RPBE predicts that monoclinic SiSn (Cm, #8) (remark: doubtful) has a density of states within about 0.2 eV of the Fermi level of 0.066 states/eV per atom.